First-principles data

Crystal & System & Method & Remark & ¹¹⁵In isotropic hyperfine coupling constant [MHz] & A$_{min}$(¹¹⁵In) (hyperfine principal value of smallest magnitude) [MHz] & Intermediate-magnitude principal value of the ¹¹⁵In hyperfine tensor [MHz] & Strongest principal hyperfine coupling to the indium-115 nucleus [MHz] \\
\hline
a-InGaZnO$_{4}$ at a low density of 5.24 g/cm³ & In atom (neighbours O at 2.12, 2.12, 2.15, 2.16 and 2.23 Å; nearest metal Zn at 3.19 Å; 3.91 Å from the defect) at an O vacancy holding one H (charge 0; as H on metal; the missing O was bonded to 1 In and 2 Zn; nearest metals Zn at 1.8 Å, In at 1.9 Å, Zn at 2.1 Å, Zn at 2.5 Å and Zn at 3.2 Å) & r²SCAN & not checked against measurements; a learned potential made the glass; this method's Ga and In couplings were 30 to 70% too small in two measured radicals; the isotropic part lacks core polarization; this form is never the stable one in HSE06 & 74.3 & 72.3 & 72.5 & 77.9 \\